First-principles data

We ran PET-OMat-S (machine-learned potential) on Mg₂Cd₃HgS₆ in P3m1, no. 156 and found that its shear modulus (Hill average) is 17.57 GPa, its Young's modulus (Hill average) is 47.48 GPa, its elastic constant C11 is 82.19 GPa, its elastic constant C12 is 41.30 GPa, its elastic constant C13 is 36.18 GPa and its elastic constant C33 is 86.58 GPa.

We ran r2SCAN on Ta2WB4 in Immm and found that its formation energy is -0.57 eV/atom.

We ran HSE06 on MgZn₃Se₂STe in Cm, no. 8 and found that its density is 4.554 g/cm³, its mean distance to the nearest neighbour is 2.458 Å, its lattice constant a is 8.215 Å, its lattice constant b is 8.212 Å, its lattice constant c is 5.816 Å and its β of the conventional cell is 90.49 °.

When WTi₃ in Cmmm, no. 65 is calculated with rev-vdW-DF2, the calculated band gap is 0.00 eV.

When AgAuCuSbS₄ in P222, no. 16 is calculated with PBEsol (remark: doubtful), the lattice constant b is 6.081 Å.

We ran HSE06 on WAu₂Ag in P4/mmm, no. 123 and found that its bulk modulus is 164 GPa.

When Ir₃Pb₂Al in P4/mmm, no. 123 (constrained to the Ir₃Ga₂Al lattice) is calculated with r2SCAN, the lowest optical phonon at the zone centre (negative if imaginary) is 89.60 cm⁻¹.

When LaPtSn in P6̄m2, no. 187 is calculated with rMS-RPBEl, the calculated band gap is 0.00 eV.